Calculated properties

Within HSE06 ΔSCF on r2SCAN+rVV10 geometries, a surface Si atom (bonded to 4 Si; level with the surface's top heavy atom; one of 3 alike) of bare Si(111), with adatoms and rest atoms (2×2) (remark: the real surface's full reconstruction is left out) is found to have a core-level Si 2p3/2 binding energy (from the vacuum level, calibrated to one measured line) of 104.71 eV and a core-level Si 2p3/2 binding-energy shift (relative to the substrate's own line) of 0.60 eV.
A surface Si atom (bonded to 3 O, and to Co of the adsorbate; 1.1 Å below the adsorbate-free surface's top heavy atom) beside reacted CoCp(CO)2 (inserted into a surface Si-O bond) on dehydrated amorphous SiO2 with strained, exposed Si sites and 1.4 free OH/nm² (at a coverage of 0.69/nm²) was studied in r2SCAN ΔSCF on r2SCAN+rVV10 geometries (remark: its lab check passed, but had no case like this; one small patch, and a learned potential made the glass; the surface is metastable, as it has a lower form; other products may be lower), where its core-level Si 2p3/2 binding energy (from the vacuum level of the adsorbate-free surface, calibrated to one measured line) equals 107.88 eV, its core-level Si 2p3/2 binding-energy shift (relative to the substrate's own line) equals -0.93 eV, its initial-state part of the Si 2p3/2 shift (relative to the substrate's own line) equals -0.13 eV and its final-state (screening) part of the Si 2p3/2 shift (relative to the substrate's own line) equals -0.80 eV.
A Si atom (bonded to 3 H and N, and to 2 Ni of the surface) of intact adsorbed trisilylamine on clean NiSi(010) (Pnma setting, b the shortest axis) (at a coverage of 0.89/nm²) was studied in PBEsol ΔSCF on r2SCAN+rVV10 geometries (remark: its lab check passed, but had no case like this; the thin slab distorts; the surface is metastable, as it has a lower form; partly dissociated, with a bond stretched by over 18%; at best metastable, as a reacted form is lower), where its core-level Si 2p3/2 binding energy (from the Fermi level, calibrated to one measured line) equals 101.08 eV and its core-level Si 2p3/2 binding-energy shift (relative to the substrate's own line) equals 1.31 eV.
Within HSE06 ΔSCF on r2SCAN+rVV10 geometries, a surface Si atom (bonded to 4 N, and to N of the adsorbate; 1.7 Å below the adsorbate-free surface's top heavy atom) beside intact adsorbed NH3 on a-Si3N4 with 4.3 NH2/nm² and 4.3 NH/nm² (at a coverage of 0.86/nm²) (remark: its lab check passed, but had no case like this; one small patch, and a learned potential made the glass; the surface is metastable, as it has a lower form) is found to have a core-level Si 2p3/2 binding energy (from the vacuum level of the adsorbate-free surface, calibrated to one measured line) of 105.55 eV and a core-level Si 2p3/2 binding-energy shift (relative to the substrate's own line) of 0.28 eV.